Computed values

compound  symmetry  functional  electron band mass [m_0]
Nd2OSeF2  P63/m  r2SCAN  1.20
BaCa<sub>4</sub>Cu<sub>2</sub>N<sub>4</sub>  P4/ncc  r2SCAN  0.82
Sr4IrO6  R-3c  r2SCAN  5.20
InZr<sub>3</sub>F<sub>15</sub>  R-3c  r2SCAN  10.00
CoMn3O8  R-3m  r2SCAN+U+rVV10  1.30
Ac<sub>3</sub>BiSn<sub>4</sub>O<sub>14</sub>  R-3m  r2SCAN  0.46
RaSr<sub>3</sub>Cl<sub>8</sub>  I4/mmm  r2SCAN+rVV10  0.48
(ClO2)SbF6  P2/c  r2SCAN+rVV10  3.70
AgP<sub>3</sub>O<sub>9</sub>  C222<sub>1</sub>  r2SCAN  4.30
RaThBi<sub>2</sub>  R-3m  r2SCAN+rVV10  0.26
RbGaH<sub>2</sub>  Pnma  r2SCAN  0.27
LuSbI<sub>6</sub>  C2  r2SCAN+rVV10  1.30
CsKCdCl<sub>4</sub>  P2<sub>1</sub>/m  r2SCAN+rVV10  0.54
CsRe<sub>3</sub>O<sub>6</sub>F<sub>10</sub>  P-1  r2SCAN  32.00
Ba<sub>4</sub>GeI<sub>4</sub>  C2/m  r2SCAN+rVV10  0.48
CsInTe<sub>2</sub>  C2/c  r2SCAN+rVV10  0.26